First-principles data

## niobium boride (Nb₃B₂) [P4/mbm], molybdenum-on-niobium substitution (Mo_Nb) (6-fold site), 1 in 18
optB88-vdW results
remark: doubtful: it includes the strain energy of another functional's geometry
substitution energy: 0.4 eV

## Ru₂YCP [C2/c], lanthanum-on-yttrium substitution (La_Y), 1 in 6
AM05 results
remark: doubtful: it includes the strain energy of another functional's geometry
substitution energy: 0.4 eV

## iridium rhodium copper silicide (IrRhCuSi) [F-43m], lithium-on-copper substitution (Li_Cu), 1 in 8
LDA results
remark: doubtful: it includes the strain energy of another functional's geometry
substitution energy: -1.5 eV

## titanium nickel silicide (TiNiSi) [P-62m], gallium-on-silicon substitution (Ga_Si) (next to 3 Ni and 6 Ti), 1 in 9
PET-OMat-S (machine-learned potential) results
substitution energy: 1.0 eV

## silver tetracyanoborate (AgBC₄N₄) [P-43m], platinum-on-silver substitution (Pt_Ag), 1 in 4
PBEsol results
substitution energy: 1.6 eV

## ordered HfTa₁.₅Nb₁.₅C₄ [C2/m], zirconium-on-hafnium substitution (Zr_Hf), 1 in 4
r2SCAN results
substitution energy: 0.2 eV

## ZrIr5P [P4/mmm], Hf substituting for Zr, 1 in 4
r²SCAN+SOC results
substitution energy: -0.2 eV

## WC-type zirconium monotelluride, phosphorus-on-tellurium substitution (P_Te), 1 in 18
HSE06 results
remark: doubtful: it includes the strain energy of another functional's geometry
substitution energy: -0.5 eV

## Ca₃PtZn₈ intermetallic [R-3m], indium-on-zinc substitution (In_Zn) (6-fold site), 1 in 32
r²SCAN+SOC results
remark: doubtful: it includes the strain energy of another functional's geometry
substitution energy: 0.2 eV

## InAlP2 [Pm], Si substituting for P (site 1 of 6), 1 in 12
PBEsol results
remark: doubtful
substitution energy: 1.9 eV

## Sb₂Se₂Te [R-3m], palladium-on-antimony substitution (Pd_Sb), 1 in 14
r2SCAN results
remark: doubtful: it includes the strain energy of another functional's geometry
substitution energy: 0.4 eV

## hafnium palladium silicide (Hf₂PdSi₂) [Immm], aluminum-on-silicon substitution (Al_Si), 1 in 16
MACE-MPA-0 (machine-learned potential) results
substitution energy: 0.8 eV

## Sr5Ag2Zn [Fmmm], K substituting for Sr (9-fold site), 1 in 20
PBEsol results
substitution energy: 0.7 eV

## indium gallium antimonide (In₆GaSb₇) [C2/m], mercury-on-indium substitution (Hg_In) (site 1 of 3), 1 in 18
r2SCAN results
substitution energy: 0.4 eV

## ordered In₁.₅Al₀.₅O₃ [P-6m2], selenium-on-oxygen substitution (Se_O) (next to 4 In), 1 in 18
PBEsol results
substitution energy: 2.6 eV

## tantalum tungsten molybdenum phosphide (TaWMoP₃) [R3], vanadium-on-tungsten substitution, 1 in 4
MACE-MPA-0 (machine-learned potential) results
substitution energy: -0.8 eV

## lanthanum zirconium chromium nitride (LaZr₂CrN₄) [P2₁/m], oxygen-on-nitrogen substitution (O_N) (next to 1 Cr), 1 in 16
r²SCAN+rVV10 results
remark: doubtful: it includes the strain energy of another functional's geometry
substitution energy: -1.9 eV

## Pd₃In₇ intermetallic [Im-3m], tin-on-indium substitution (Sn_In) (4-fold site), 1 in 28
r²SCAN+rVV10 results
remark: doubtful: it includes the strain energy of another functional's geometry
substitution energy: 0.3 eV

## BaWO4 [C2/c], Pt substituting for W, 1 in 4
optB88-vdW results
remark: doubtful: it includes the strain energy of another functional's geometry
substitution energy: 10.6 eV

## bismuth thallium fluoride (BiTlF₆) [R-3], lead-on-bismuth substitution (Pb_Bi), 1 in 4
LDA results
remark: doubtful: it includes the strain energy of another functional's geometry
substitution energy: 1.7 eV

## Ti5Ge3 [P63/mcm], Nb substituting for Ti (8-fold site), 1 in 20
r²SCAN+SOC results
remark: doubtful: it includes the strain energy of another functional's geometry
substitution energy: 0.3 eV

## ordered HfS₀.₇₅Se₁.₂₅ [P3m1], antimony-on-selenium substitution (Sb_Se) (site 4 of 5), 1 in 20
HSE06+D3(BJ) results
remark: doubtful: it includes the strain energy of another functional's geometry
substitution energy: 2.9 eV

## B2 cobalt monosilicide, copper-on-cobalt substitution (Cu_Co), 1 in 16
r²SCAN+rVV10 results
remark: doubtful: it includes the strain energy of another functional's geometry
substitution energy: 2.0 eV

## tantalum molybdenum carbide (Ta₆MoC₇) [C2/m], vanadium-on-tantalum substitution (site 1 of 3), 1 in 18
HSE06 results
substitution energy: 0.6 eV